At the r²SCAN+rVV10 level, Sc2SI2 (space group R-3m) shows an E_form of -1.7 eV/atom.
At the r²SCAN+rVV10 level, Cs3RbAu2P2 (space group Pm) shows an E_form of -0.6 eV/atom.
At the r²SCAN level, ZnSnWO6 (space group P-31c) shows an E_form of -1.9 eV/atom.
According to r²SCAN, Cu4Se3 (space group Fd-3m) has an E_form of -0.1 eV/atom.
According to r²SCAN+U, NaCu2CmF8 (space group I422) has an E_form of -2.9 eV/atom.
According to r²SCAN, BaMgAg (space group P-62m) has an E_form of -0.2 eV/atom.
According to r²SCAN, Ca3Pt2Ge2 (space group Pbcm) has an E_form of -1.0 eV/atom.
According to r²SCAN, Y2GaAlC (space group P4/mmm) has an E_form of -0.5 eV/atom.